{"formula": "hexagonal TaBeB", "sg": "P-6m2, no. 187", "xc": "r²SCAN, from the Fermi surface", "⟨ħω_p⟩ [eV]": 1.71}
{"formula": "tetragonal Ti7Pd9Sb9", "sg": "P-4n2, no. 118", "xc": "r²SCAN, from the Fermi surface", "⟨ħω_p⟩ [eV]": 0.94}
{"formula": "cubic CsSb2O6", "sg": "Fd-3m, no. 227", "xc": "r²SCAN+rVV10, from the Fermi surface", "⟨ħω_p⟩ [eV]": 0.71}
{"formula": "tetragonal LaTe2S", "sg": "I41/amd, no. 141", "xc": "r²SCAN+rVV10, from the Fermi surface", "⟨ħω_p⟩ [eV]": 6.49}
{"formula": "orthorhombic WTe2I", "sg": "Pmmn, no. 59", "xc": "r²SCAN+rVV10, from the Fermi surface", "⟨ħω_p⟩ [eV]": 3.76}
{"formula": "CoTi4I3", "sg": "Amm2", "xc": "r²SCAN, from the Fermi surface", "⟨ħω_p⟩ [eV]": 1.13}
{"formula": "tetragonal BaCu2Bi2", "sg": "I4/mmm, no. 139", "xc": "r²SCAN+rVV10, from the Fermi surface", "⟨ħω_p⟩ [eV]": 3.36}
{"formula": "orthorhombic PdTe4", "sg": "Pmna, no. 53", "xc": "r²SCAN+rVV10, from the Fermi surface", "⟨ħω_p⟩ [eV]": 3.00}
{"formula": "Lu2CN", "sg": "R-3m", "xc": "r²SCAN, from the Fermi surface", "⟨ħω_p⟩ [eV]": 4.70}
{"formula": "hexagonal TiCuSn", "sg": "P63mc, no. 186", "xc": "r²SCAN+rVV10, from the Fermi surface", "⟨ħω_p⟩ [eV]": 2.04}
{"formula": "triclinic Ti4GeSi7", "sg": "P-1, no. 2", "xc": "r²SCAN, from the Fermi surface", "⟨ħω_p⟩ [eV]": 2.95}
{"formula": "Pd5Si3", "sg": "Amm2", "xc": "r²SCAN, from the Fermi surface", "⟨ħω_p⟩ [eV]": 4.51}
{"formula": "monoclinic Ta3SeS8", "sg": "P21/m, no. 11", "xc": "r²SCAN, from the Fermi surface", "⟨ħω_p⟩ [eV]": 5.08}
{"formula": "hexagonal YTe", "sg": "P63/mmc, no. 194", "xc": "r²SCAN+rVV10, from the Fermi surface", "⟨ħω_p⟩ [eV]": 3.50}
{"formula": "orthorhombic Ca3NiN", "sg": "Cmcm, no. 63", "xc": "r²SCAN, from the Fermi surface", "⟨ħω_p⟩ [eV]": 3.26}
{"formula": "tetragonal HfBi", "sg": "P4/nmm, no. 129", "xc": "r²SCAN+D4, from the Fermi surface", "⟨ħω_p⟩ [eV]": 4.41}
{"formula": "CaHf3S6", "sg": "C2/m", "xc": "r²SCAN+rVV10, from the Fermi surface", "⟨ħω_p⟩ [eV]": 3.75}
{"formula": "rhombohedral NiTiTe3", "sg": "R-3, no. 148", "xc": "r²SCAN, from the Fermi surface", "⟨ħω_p⟩ [eV]": 1.58}
{"formula": "trigonal Y4BiTe4", "sg": "P-3m1, no. 164", "xc": "r²SCAN+rVV10, from the Fermi surface", "⟨ħω_p⟩ [eV]": 2.23}
{"formula": "hexagonal PaRhSn", "sg": "P-62m, no. 189", "xc": "r²SCAN, from the Fermi surface", "⟨ħω_p⟩ [eV]": 2.06}
{"formula": "KHg2F6", "sg": "R32", "xc": "r²SCAN, from the Fermi surface", "⟨ħω_p⟩ [eV]": 2.78}
{"formula": "monoclinic ScTa2S6", "sg": "C2/m, no. 12", "xc": "r²SCAN+rVV10, from the Fermi surface", "⟨ħω_p⟩ [eV]": 2.72}
{"formula": "monoclinic SnSb4As3", "sg": "Pm, no. 6", "xc": "r²SCAN, from the Fermi surface", "⟨ħω_p⟩ [eV]": 3.43}
{"formula": "hexagonal TaMoN2", "sg": "P-6m2, no. 187", "xc": "r²SCAN, from the Fermi surface", "⟨ħω_p⟩ [eV]": 5.32}
{"formula": "orthorhombic ThZr2Pd", "sg": "Cmcm, no. 63", "xc": "r²SCAN, from the Fermi surface", "⟨ħω_p⟩ [eV]": 3.49}
{"formula": "monoclinic Li3NiIr5Zn", "sg": "Cm, no. 8", "xc": "r²SCAN, from the Fermi surface", "⟨ħω_p⟩ [eV]": 4.13}
{"formula": "Sr14Ge11N6", "sg": "Pmmn", "xc": "r²SCAN+rVV10, from the Fermi surface", "⟨ħω_p⟩ [eV]": 1.90}
{"formula": "rhombohedral BiTiSe2", "sg": "R-3m, no. 166", "xc": "r²SCAN+rVV10, from the Fermi surface", "⟨ħω_p⟩ [eV]": 4.35}
{"formula": "SnF3", "sg": "P6/mmm", "xc": "r²SCAN+rVV10, from the Fermi surface", "⟨ħω_p⟩ [eV]": 2.80}
{"formula": "cubic Sr2GaGeO6", "sg": "Fm-3m, no. 225", "xc": "r²SCAN+rVV10, from the Fermi surface", "⟨ħω_p⟩ [eV]": 2.16}
{"formula": "BaSr2As", "sg": "R-3m", "xc": "r²SCAN+rVV10, from the Fermi surface", "⟨ħω_p⟩ [eV]": 1.13}
{"formula": "orthorhombic GeTaS3", "sg": "Pnma, no. 62", "xc": "r²SCAN, from the Fermi surface", "⟨ħω_p⟩ [eV]": 2.26}